Calculated properties

Within r²SCAN ΔSCF on r²SCAN+rVV10 geometries, a surface C atom (bonded to 3 C, and to Si of the adsorbate; 0.2 Å above the adsorbate-free surface's top heavy atom) beside reacted SiCl4 (split into Cl3Si (on C) and Cl (on C)) on hydrogen-free diamond(100) (2×1) symmetric-dimer surface (coverage 0.99 × 10¹⁴ cm⁻²) (remark: its lab check passed, but had no case like this; other products may be lower) is found to have a C 1s binding energy (referenced to the vacuum level of the adsorbate-free surface, calibrated to one measured line) of 290.75 eV, a ΔBE(C 1s) vs. the substrate peak of -0.20 eV, a ΔBE_initial(C 1s) vs. substrate peak of 0.12 eV and a relaxation contribution to the C 1s chemical shift with respect to the substrate peak of -0.32 eV.
Within HSE06 ΔSCF on r²SCAN geometries, magnesium at the gallium position adjacent to nitrogen at the phosphorus position in zinc-blende GaP (charge -1, atom: N with 3 Ga at 2.00 Å and 1 Mg at 2.11 Å, part of the defect) (remark: such values missed their lab check; one k-point can split like atoms by about 0.3 eV) is found to have a ΔEB(N 1s) relative to N_P (q = 0) of -0.80 eV.
Within DFT-PBEsol, cation–anion codoped Pca2₁ ZrO₂ (Y on 6.25% of cation sites, Cl on 3.12% of anion sites) (zero external stress, one special quasi-random Zr₃₀Y₂O₆₂Cl₂ cell, domain-wall-free switching with interchange of the spacer and polar layers) (remark: not checked against measurements) is found to have an energy of the switched state relative to the initial state, with the dopant sites unchanged of 51.6 meV per formula unit and a ½ΔP on switching, c-axis component of 45.9 μC/cm2.
Within RPBE//r²SCAN+rVV10, the ligand transfer O* + COF2 → O-COF* + F*, which hands F to a top Y atom (originally bonded to 5 O) on bare bixbyite Y2O3(111) (1.94 nm² cell) (remark: not checked against measurements) is found to have an adsorption energy before reaction (negative if bound) of -1.16 eV and a ΔE from the separated reactants to the product of -1.88 eV.
Sc:Hf₀.₅Zr₀.₅O₂ in the antipolar Pbca phase, 12.5 cation% Sc, with compensating V_O on 3.12% of O sites (film constrained in plane to the (111) net of the polar phase, biaxially strained by -2%, own lowest-energy orientation, alloy modeled by one Hf₁₄Zr₁₄Sc₄O₆₂ SQS) was studied in r²SCAN+rVV10 (remark: not checked against measurements; the polar phase is strongly distorted), where its energy above the polar Pca2_1 film equals -1.0 meV per formula unit.
The reaction MeOH → OMe* + H* (dissociative adsorption) on InAs(110) surface, no adsorbates or surface termination groups (surface supercell of 1.57 nm²) was studied in rev-vdW-DF2//r²SCAN+rVV10 (remark: r2SCAN+rVV10 missed its lab check on barriers), where its activation barrier from the adsorbed state equals 1.44 eV, its ΔE‡ measured from the infinitely separated reactants equals 0.68 eV and its barrier for the reverse reaction equals 0.42 eV.
the aqueous cleavage of the Si-O bond of SiF-O at a corner of the prism Si6O9, on the edge between its two triangles, whose other corners bear H (a cluster model of SiO2) by HF (3 further explicit waters, etchant at 1 mol/L, associative path) was studied in ωB97M-V/SMD//B3LYP-D4 (remark: this method missed its lab check), where its free energy of activation ΔG_act (25 °C, max. rise from reactants or any prior minimum) equals 50.1 kJ mol⁻¹, its decadic logarithm of the Eyring–Polanyi rate per bond in s⁻¹ at 25 °C with etchant at 1 mol dm⁻³ equals 4.0 and its log_10 of the second-order transition-state theory rate constant per bond in M⁻¹ s⁻¹ (25 °C, dilute limit) equals 4.0.
Within rev-vdW-DF2, the reaction Ti(N(CH3)2)Cl* → Ti(N(CH3)2)* + Cl* on Si/Ti-terminated Ti5Si3(0001) (remark: this method missed its lab check; the program warned about an electronic state) is found to have an activation barrier relative to the adsorbed reactant of 0.41 eV.
Within DFT-HSE06, ruthenium at the gallium position in wurtzite GaN (charge -1, spin 2, about Cs symmetry, nucleus: N with 3 Ga at 1.90 Å and 1 Ru at 2.13 Å, 2.13 Å from the atom with the most spin) (remark: the ground state is unsure) is found to have a p-orbital spin population in the atom's PAW sphere of 0.068 electrons.
the reaction SiH2Cl2* → SiHCl2* + H* on Ni/Si-terminated NiSi(111) precovered with 1.9 (Cp) per nm² (1.54 nm² cell) was studied in rev-vdW-DF2 (remark: this method missed its lab check on clean surfaces' barriers; an adsorbed state may be short-lived; getting through the layer probably has a higher barrier; no saddle, as the path falls straight to the products; the top lies below the separated reactants or products), where its Ea along the proposed path (from the adsorbed reactant) equals -0.01 eV.
The reaction Si-H* + AlEt3 → Si-Et* + AlHEt2 (ligand's swap with surface hydrogen) on Si(100)-(2×1), with one H on each dimer atom (1.18 nm² cell) was studied in r²SCAN+rVV10, where its product bond length r(Si–C) for the newly formed bond equals 1.90 angstrom.
an O vacancy near the interface of SiO2 on Si0.5Ge0.5(001) strained to Si (2.0 Å into the amorphous SiO2 from interface 1, total charge +1, reaction: among the atoms of Si-H-Si, a step that breaks Si-H and forms Si-Si and O-H) was studied in HISS (remark: one path at one site in one model; a more direct path may be much lower; the products have a lower arrangement; not checked against measurements), where its reverse energy barrier equals 1.88 eV.
SiH₃CH₃* → CH₃* + SiH₃* on the Si-terminated HfSi(210) surface (b < c < a) was studied in rev-vdW-DF2 (remark: not checked against measurements), where its reaction energy for separately adsorbed reactants and products equals 0.50 eV.
Within binary-encounter-Bethe (BEB) theory on G0W0 levels//ωB97X-D3(BJ), gaseous Hf(OMe)4(CO) (name: carbonyltetramethoxohafnium) (remark: not checked against measurements) is found to have a total cross section for ionization by electron impact at 70 eV of 27.0 Å², a total cross section for ionization by electron impact at 100 eV of 27.0 Å², a total cross section for ionization by electron impact at 200 eV of 22.2 Å², a total cross section for ionization by electron impact at 500 eV of 13.4 Å² and a total cross section for ionization by electron impact at 1000 eV of 8.24 Å².
Within HSE06 on r²SCAN geometries, an O atom (bonded to 1 Ga and 3 Zn; 3.30 Å from the defect) at an O vacancy (charge +2; the missing O was bonded to 2 Ga and 1 Zn; nearest metals Ga at 1.9 Å, Zn at 2.0 Å, Ga at 2.7 Å, Ga at 3.3 Å and Zn at 3.4 Å) in amorphous Ga-Zn oxide (Ga:Zn = 1:1) (remark: such values missed their lab check; a learned potential made the glass) is found to have a nuclear quadrupole coupling constant C_Q of ¹⁷O of 1.61 MHz.
cation–anion codoped Pca2₁ Hf₀.₅Zr₀.₅O₂ (Y on 6.25% of cation sites, Cl on 3.12% of anion sites) (stress-free, Hf₁₅Zr₁₅Y₂O₆₂Cl₂ SQS supercell, one configuration) was studied in DFT-r2SCAN (remark: not checked against measurements), where its one third of the trace of the optical dielectric tensor equals 4.86.
Within PBEsol ΔSCF on r²SCAN+rVV10 geometries, a Br atom (bonded to 3 Cu of the surface) of reacted SiH2Br2 (split into BrH2Si (on Cu) and Br (on Cu)) on bare Cu(111) (coverage 1.14 per nm²) (remark: not checked against measurements; other products may be lower) is found to have a ΔBE(Br 3d5/2) vs. Br bonded to Si in SiH₂Br₂(g) (adsorbate-free surface work function Φ added) of -2.75 eV.
Within PBEsol on HSE06 geometries, Ir on Si's site in 3C-SiC (F-43m) (3C polytype, charge 0, spin 1/2, about Cs symmetry, nucleus: Si with 4 C at 1.88 to 1.91 Å, 3.1 Å from the atom with the most spin) (remark: probably depends on the cell's size; the isotropic part lacks core polarization) is found to have a Fermi-contact hyperfine coupling a for silicon-29 of -2.68 MHz and a ²⁹Si anisotropic HFCC A_aniso (A∥ = A_iso + 2A_aniso) of -0.52 MHz.
S trapped at a vacancy in Ta (P42/mnm) (the lowest of the inequivalent Ta sites) was studied in RPBE on rescaled r²SCAN geometries (remark: not checked against measurements; includes the vacancy's move to another kind of site), where its log₁₀(N_vac/N_host) for a trapped S fraction of 0.5 at T = 100 °C equals -41.1, its log₁₀(N_vac/N_host) for a trapped S fraction of 0.5 at T = 400 °C equals -23.0 and its log₁₀(N_vac/N_host) for a trapped S fraction of 0.5 at T = 800 °C equals -14.6.
Within CCSD(T)//ωB97X-D3(BJ), the gas-phase dissociative electron attachment e⁻ + VEtCl3 → VEtCl2 + Cl⁻ (remark: not checked against measurements; some of this molecule's thresholds have a large triples correction) is found to have a thermochemical threshold at 0 K of -0.05 eV.
Within r²SCAN+rVV10, initially clean Pd(111) after adsorption of 3.8 Cl atoms per nm² (cell area 0.79 nm²) (remark: its electronic state is in doubt; r2SCAN+rVV10's magnetism here may be an artefact) is found to have a mean Bader charge before modification of surface Pd bonded to 1 Cl of the added atoms of -0.04 e, a post-modification mean Bader charge of surface Pd bound to 1 added Cl of 0.11 e, an average backbond length to Pd before the modification for surface Pd bound to 1 of the added Cl (intact backbonds only) of 2.754 angstrom and a ⟨d(Pd–Pd)⟩ of the intact back bonds after modification for surface Pd bonded to 1 of the added Cl atoms of 2.753 angstrom.
Within r²SCAN+rVV10, the band of the symmetric C-H stretch of CH3 bonded to C (2 modes per cell) at the reacting site before the step N-Hf(NH2)(NEtMe)2* + NH3 → N-Hf(NH2)2(NEtMe)* + HNEtMe (earlier: Hf(NEtMe)4 binds at N-H and loses NEtMe as HNEtMe, then NH3 replaces the grafted group's NEtMe with NH2, releasing HNEtMe) on β-Si₃N₄(0001) with 6.0 NH₂/nm² and 6.0 NH/nm² (simulation cell of 1.5 nm²) is found to have a mean length of the bonds involved in the stretch of 1.095 angstrom and an axial component of the bond's Cartesian interatomic force constant of 29.5 eV/Å².
Phosphorus at the silicon position adjacent to the hydrogen interstitial in quartz (SiO₂) (P3₂21) (spin state with total moment 0 μB for defect charge +2 and 1 μB for defect charge +1) was studied in DD-r²SCAN (remark: it has rearranged away from the named sites; one charge is never the lowest (negative U); the pair isn't bound at some charges; such values missed their lab check), where its vertical optical ionization energy, electron to the conduction band, initial charge state +1 equals 10.23 eV and its vertical transition energy for radiative hole capture, initial charge state +1 equals 0.35 eV.
Within DFT-r2SCAN, an added Tl atom in a-Al₂O₃ (q = +1 e, averaged over the simulation cells) (remark: a learned potential made the glass) is found to have a Bader charge of Tl at the transition state of migration of 0.66 e, a total spin magnetic moment at the top of the migration barrier of 0.0 Bohr magnetons, a distance from Tl to its nearest atom at the transition state of migration of 2.36 angstrom and a network deformation energy of the glass in the activated state of the diffusion hop of 4.22 eV.